{"compound": "pre-reaction complex of the gas-phase oxidative addition RhCl(PF3)2 + CH4 → RhH(CH3)Cl(PF3)2", "system": "singlet", "method": "ωB97M-V//ωB97X-D3(BJ)", "remark": "not checked against measurements", "ΔH(298 K) relative to separated reactants [kJ/mol]": -44.0}